First-principles data

Cu2ZnSnS4 (I-4), +2% uniaxial strain along [001] by SevenNet-l3i5 (machine-learned potential) → E_strained − E_unstrained 1.002 meV per atom, σ (uniaxial, tension positive) 0.801 GPa
Ti4AsN2S (P-6m2) by optB88-vdW → mean density of states in a window of roughly ±0.2 eV centred on EF 0.365 states/eV per atom
ordered Mg₀.₅Zn₀.₅KF₃ (Fm3̄m, no. 225) by HSE06 → calculated band-gap energy 8.16 eV
LuScCCl₂ (P2/m, no. 10) by HSEsol+SOC → calculated band-gap energy 1.45 eV
Mg3HgS2Se2 (R3m) by r2SCAN (remark: without LO-TO splitting) → highest phonon wavenumber at q = 0 (without LO–TO splitting) 372 1/cm
TaAu (Cmcm, no. 63) by HSE12s → calculated band-gap energy 0.00 eV
Ba₃Bi₂O₅Se (P4/mmm, no. 123) by PBEsol (remark: without LO-TO splitting) → highest phonon wavenumber at q = 0 (without LO–TO splitting) 543 1/cm
Mo₃N (R3̄c, no. 167), same cell size and shape as Ti₃N by r2SCAN → mean density of states in a window of roughly ±0.2 eV centred on EF 0.702 states/eV per atom
Rb₂K₂BeP₂ (R3m, no. 160) by LDA → hole eff. mass (directional harmonic avg.) 1.789 m₀, ΔE_mix vs. R3̄m Rb₄BeP₂ and R3̄m K₄BeP₂ 6.695 meV per atom
Mg₆Au₂Pd (P3̄m1, no. 164) by r2SCAN+SOC → heat of formation -0.47 eV per atom
Mg₆AlGe (P4/mmm, no. 123) by PET-OMat-S (machine-learned potential) → volume 20.6 Å³ per atom
NOCl (P2₁/c, no. 14), under an applied pressure of 6 GPa by PET-MAD-S 1.6+D3(BJ) (machine-learned potential) → volume 14.8 Å³ per atom